Computed values

orthorhombic Bi₃Ca₂Ba in Cmmm, no. 65 / r2SCAN / principal component of the electric field gradient at the bismuth nucleus: 108.00 10²¹ V/m² / bismuth quadrupole asymmetry parameter: 0.03 / highest ²⁰⁹Bi NQR frequency: 183.7 MHz